{"formula": "Cu₃MgO₄", "sg": "P-43m", "case": "at 12 GPa", "xc": "MS2", "density of states within about 0.2 eV of the Fermi level [states/eV per atom]": 0.513, "spin polarisation near the Fermi level [%]": -85.32, "largest spin moment on one atom [μB]": 0.647}